Simulation summary

r²SCAN gives intermetallic NbMnRh6 (P4/mmm) a DOS within ~0.4 eV of E_F of 0.881 states/eV per atom, a spin polarisation of the electronic states near the Fermi level of 13.86 % and a largest local spin magnetic moment μ_spin of 3.954 μ_B. vdW-DF3-opt1 predicts that a Si dopant on an Al site (Si_Al) (site 2 of 3) in intermetallic La2PtCu3Al4 (P-4m2) (1 of 16 replaced) has a DOS within ~0.4 eV of E_F of 0.624 states/eV per atom. rev-vdW-DF2 gives cubic perovskite BaMoO3 (Pm-3m) a DOS within ~0.4 eV of E_F of 0.407 states/eV per atom. HSE12s gives a neutral Hf vacancy defect (Vac_Hf) (site 2 of 3) in Hf10Ge7 (hafnium germanide) (P-31m) (supercell size: 34 atoms) a DOS within ~0.4 eV of E_F of 0.478 states/eV per atom. GGA-PBEsol predicts that Ta substituting for Al (6-fold site) in Cu2Al3 (P-3m1) (1 in 27) has a DOS within ~0.4 eV of E_F of 0.341 states/eV per atom. vdW-DF-cx predicts that a neutral Ni-on-Al antisite (next to 11 Al and 1 Ni) in NiAl8 (I4/mmm) (27-atom cell) has a DOS within ~0.4 eV of E_F of 0.435 states/eV per atom. HSE gives an Y dopant on a Sc site (Y_Sc) (next to 3 Se and 3 Te) in Sc3Te2Se2 (P-1) (1 of 12 replaced) a DOS within ~0.4 eV of E_F of 0.275 states/eV per atom. rev-vdW-DF2 gives an Al dopant on a Pb site (Al_Pb) (site 2 of 2) in Pb3Sn2HgSe6 (lead tin mercury selenide) (P-1) (1 of 9 replaced) a DOS within ~0.4 eV of E_F of 0.172 states/eV per atom. OFR2 gives intermetallic MnPt5 (C2/m) (remark: not the ground state) a DOS within ~0.4 eV of E_F of 1.079 states/eV per atom, a spin polarisation of the electronic states near the Fermi level of 20.95 % and a largest local spin magnetic moment μ_spin of 3.898 μ_B. GGA-PBEsol gives intermetallic ScCu5 (F-43m) a DOS within ~0.4 eV of E_F of 0.535 states/eV per atom, a VRH shear modulus G of 50.07 GPa, a Hill Young's modulus E_H of 134.2 GPa, an elastic modulus C11 of 200.0 GPa, an elastic modulus C12 of 109.6 GPa and an elastic modulus C44 of 53.61 GPa. r2SCAN-L gives a vanadium dopant on a Ni site in rhombohedral LaNiO3 (25% V-doped) (remark: doubtful: the average over energy may be far from the value at the Fermi level itself, and can even change the other way) a DOS within ~0.4 eV of E_F of 0.327 states/eV per atom and a spin polarisation of the electronic states near the Fermi level of 32.72 %. r2SCAN+SOC predicts that a Ga dopant on an Al site (Ga_Al) in intermetallic HfRuCoAl (F-43m) (1 of 8 replaced) has a DOS within ~0.4 eV of E_F of 0.165 states/eV per atom.